crystal, symmetry, case, theory, surface energy [J/m²]
(310) Pb₃La₄ surface, "I4̄3d, cubic", -, PBEsol, 0.93
RhI3, C2/m, (001) surface, r²SCAN+D4, 0.11
Lu2In, P63/mmc, (10-10) surface, r²SCAN+rVV10, 1.36
(010) SnZrSe₄ surface, "Imm2, orthorhombic", -, r²SCAN+rVV10, 0.34
(001) ZnCu₂SiTe₃S surface, "Cm, monoclinic", -, r2SCAN, 0.39
(0001) 1T-titanium diselenide surface, "P3̄m1, trigonal", -, r²SCAN+rVV10, 0.19
(017) AuPd₄ surface, "Immm, orthorhombic", -, r2SCAN, 1.49
(211) ordered W₀.₂₅Mo₀.₇₅ surface, "Fm3̄m, cubic", -, LDA, 3.51
Au₂S (gold(I) sulfide), "Pn3̄m, cubic", (211) surface, r2SCAN, 0.55
(110) Ru₄TaHf₃ surface, "Im3̄m, cubic", -, r2SCAN, 2.30
(011) alpha-strontium pyrophosphate surface, -, -, r²SCAN+rVV10, 0.73
(111) Al₂ZrGe surface, "P4/mmm, tetragonal", -, r2SCAN, 0.73